Computed values

Within DFT (PBEsol), MoGeSi in I4mm (+2% biaxial strain in the (001) plane) is found to have an energy relative to the unstrained structure of 14.55 meV per atom and an average in-plane normal stress (+ tensile, − compressive) of 7.958 GPa.